Simulation summary

Crystal  Symmetry  System  Functional  Result
La2PdGe2  C2/m, #12  Pt replacing Pd (Pt_Pd), 1 in every 6 substituted  DFT-r2SCAN  lattice constant a 11.15 Å; lattice constant b 4.422 Å; lattice constant c 11.35 Å; mean distance from the doped site to its 3 nearest neighbours 2.595 Å; change in volume per atom -0.040 %
Fe3Co4Si  I4/mmm, #139  -  DFT-r2SCAN  lattice constant a 3.994 Å; lattice constant c 11.27 Å